r2SCAN meta-GGA gives monoclinic Mg2AlNb6C3 [Cm, No. 8] a mean interatomic distance between magnesium and its 12 nearest neighbouring atoms of 3.078 angstrom and a mean interatomic distance between aluminum and its 12 nearest neighbouring atoms of 3.070 angstrom.